| Crystal | Space group | Case | Functional | Remark | Result | measured |
|---|---|---|---|---|---|---|
| Pd₅AuAl₆ | P2/m, #10 | (001) slab, thickness t = 19.5 Å | hybrid DFT (HSE06) | - | mean density of states in a window of roughly ±0.2 eV centred on E_F 0.263 states/eV per atom | - |
| orthorhombic perovskite yttrium indate | - | (001) slab, thickness t = 8.2 Å | DFT-PBEsol | - | VBM depth below vacuum 5.96 eV | - |
| RhPtGe | F4̄3m, #216 | Pd-on-Rh substitution, sublattice concentration 1/8 | r2SCAN-L | doubtful: it includes the strain energy of another functional's geometry | energy of substitution -0.04 eV | - |
| Sc₃Pd₇ | P1̄, #2 | Zn-on-Pd substitution (site 4 of 4), sublattice concentration 1/21 | DFT-PBEsol | - | length of lattice vector a 4.033 Å; lattice parameter b 5.540 Å; lattice parameter c 7.527 Å; mean dopant–neighbour distance over the 12 closest atoms 2.791 Å; change in cell volume per atom -0.083 % | - |
| wolframite-type zinc molybdenum oxide | - | (110) slab, thickness t = 7.2 Å | HISS | - | E_vac − E_CBM 5.00 eV | - |
| SrAu₂Zn₂ | I4/mmm, #139 | - | hybrid DFT (HSE06) | - | calculated bandgap energy 0.00 eV | - |
| BaNi₂Si | P6₃/mmc, #194 | neutral vacant Si site, 32-site supercell, all Δμ = 0 relative to the elemental phases | DFT (LDA) | doubtful: it includes the strain energy of another functional's geometry | defect formation energy 3.77 eV | - |
| Y₂Rh₂Zn | C2/c, #15 | (010) slab, thickness t = 5.3 Å | hybrid DFT (HSE06) | doubtful: it includes the strain energy of another functional's geometry | E_surf 1.35 J/m2 | - |
| Ni5GeS2 | I4/mmm | - | rVV10 | - | mean density of states in a window of roughly ±0.2 eV centred on E_F 0.687 states/eV per atom; Hill shear modulus 35.06 GPa; Young's modulus E in the Hill approximation 89.08 GPa; elastic stiffness constant C11 164.4 GPa; elastic stiffness constant C12 47.16 GPa; elastic stiffness constant C13 34.04 GPa | - |
| HfV2WO10 | P4 | neutral V vacancy, 28-atom cell, from the pure elements | vdW-DF-cx | doubtful: it includes the strain energy of another functional's geometry | defect formation energy 11.57 eV | - |
| Hf2SiAsTe2 | P-4m2 | - | MVS | - | mean density of states in a window of roughly ±0.2 eV centred on E_F 0.208 states/eV per atom | - |
| NiNb₂S₆ | C2/m, #12 | - | r2SCAN+rVV10 | - | mean density of states in a window of roughly ±0.4 eV centred on E_F 0.156 states/eV per atom | - |
| rhombohedral aluminium carbide | - | Na-on-Al substitution (1-fold site), x_Na = 6.25% | r2SCAN+D3(BJ) | doubtful: the moment doesn't fit the electron count, so bands are partly filled on this k-mesh | calculated largest spacing between adjacent energy levels near the Fermi level 1.659 eV; calculated HOMO-LUMO energy gap ΔE_HL 0.000 eV | undoped Al4C3 (R-3m): band gap 2.0 eV (approximate value) |
| Ag2Al2STe3 | C2 | - | DFT (r2SCAN) | - | effective mass of electrons 0.17 mₑ | - |
| ordered W₀.₅Mo₀.₅Ge | - | (112̄0) thin film, ca. 10 Å thick, outermost germanium exchanged for carbon | DFT-PBEsol | - | WF 3.98 eV | - |
| NiAs-type aluminium phosphide | - | Si-on-P substitution, sublattice concentration 1/24 | hybrid DFT (HSE06) | doubtful: it includes the strain energy of another functional's geometry | energy of substitution 2.16 eV | - |